When solute Mo atoms in palladium silicide (#189) (rich limits set by the pure elements or spontaneous vacancies, ignoring other compounds) is calculated with DFT (r2SCAN) (remark: this method missed its lab check), the Q (V_Pd mechanism, equilibrium, Pd-rich, from the most stable site) is 3.24 eV and the equilibrium activation energy Q for diffusion via Pd vacancies in the Si-rich limit, measured from its lowest-energy site is 1.88 eV.